When a C atom (in C10H23MoN3; bonded to 3 H and N) of the adsorbed product of the step O-Mo(NtBu)2(NMe2)* + O → O-Mo(NtBu)2(NMeCH2)* + OH (earlier: Mo(NtBu)2(NMe2)2 binds at O-H and loses NMe2 as HNMe2) on (101) face of alpha-cristobalite SiO2 carrying 4.9 hydroxyls per square nanometre as single silanols (coverage 0.61 per nm²) is calculated with PBEsol ΔSCF on r²SCAN+rVV10 geometries (remark: its lab check passed, but had no case like this; the product may have lower forms), the core-level C 1s binding energy (from the vacuum level of the adsorbate-free surface, calibrated to one measured line) is 291.72 eV.
When a C atom (in C2H6Ga; bonded to 3 H and Ga; one of 2 alike) of the adsorbed product of the step GaMe3 → GaMe2* + Me* on clean Ru(0001) surface (coverage 0.99 per nm²) is calculated with RPBE ΔSCF on r²SCAN+rVV10 geometries (remark: its lab check passed, but had no case like this; the product may have lower forms), the core-level C 1s binding energy (from the Fermi level, calibrated to one measured line) is 283.12 eV.
When a C atom (bonded to 2 H, N and C) of intact adsorbed HNEtMe on Al2O3 (amorphous, 7.2 surface OH per nm²) (coverage 0.90 per nm²) is calculated with HSE06 ΔSCF on r²SCAN+rVV10 geometries (remark: one small patch, and a learned potential made the glass; the surface is metastable, as it has a lower form), the core-level C 1s binding energy (from the vacuum level of the adsorbate-free surface, calibrated to one measured line) is 291.31 eV.
We ran RPBE ΔSCF on r²SCAN+rVV10 geometries on a C atom (bonded to H, 2 C and Ru, and to Mo of the surface; C-C 1.42 to 1.51 Å, C-Ru 2.23 Å, C-surface Mo 2.19 Å) of intact adsorbed (benzene)(1,3-cyclohexadiene)ruthenium on clean Mo(110) surface (coverage 0.89 per nm²) (remark: its lab check passed, but had no case like this; partly dissociated, with a bond stretched by over 18%) and found that its core-level C 1s binding energy (from the Fermi level, calibrated to one measured line) is 284.84 eV.
We ran r²SCAN ΔSCF on r²SCAN+rVV10 geometries on a C atom (bonded to 3 C and Ru; one of 2 alike) of intact adsorbed tricarbonyl(2,3-dimethylbutadiene)ruthenium on hydroxylated monoclinic HfO2(-111), with 2.3 terminal OH and 2.3 bridging OH per nm² (coverage 0.76 per nm²) (remark: its lab check passed, but had no case like this) and found that its core-level C 1s binding energy (from the vacuum level of the adsorbate-free surface, calibrated to one measured line) is 290.89 eV.
When a C atom (bonded to H, 2 C and Ru; C-C 1.42 to 1.47 Å, C-Ru 2.17 Å) of intact adsorbed Ru(EtCp)2 on bare W(110) (coverage 0.88 per nm²) is calculated with PBEsol ΔSCF on r²SCAN+rVV10 geometries (remark: its lab check passed, but had no case like this; partly dissociated, with a bond stretched by over 18%), the core-level C 1s binding energy (from the Fermi level, calibrated to one measured line) is 284.32 eV.